First-principles data

Hf2AsTe2 (R-3m) (temperature: 1300, phases: crystal) was studied in r²SCAN+rVV10, where its volume of the crystal at 1300 K, by ab initio dynamics equals 26.91 Å³ per atom.

Within r²SCAN+rVV10, Li2Si (R-3m) (temperature: 1300, phases: crystal) is found to have a volume of the crystal at 1300 K, by ab initio dynamics of 18.55 Å³ per atom.

Hf2Fe3Si (P6_3/mmc) (temperature: 1300, phases: crystal) was studied in r2SCAN meta-GGA, where its volume of the crystal at 1300 K, by ab initio dynamics equals 14.81 Å³ per atom.